Computed values

NbWS2Se2 (space group Cm) | PBE+D3(BJ) | electronic DOS in a window of about ±0.2 eV centered on the Fermi energy: 0.497 states/eV per atom
Co3Cu3Cd2N2 (space group P-4m2, No. 115), +2.4% biaxial strain in the (001) plane | r2SCAN meta-GGA | electronic DOS in a window of about ±0.2 eV centered on the Fermi energy: 0.404 states/eV per atom | spin polarisation near the Fermi level: -53.67 % | maximum local spin moment: 1.223 μ_B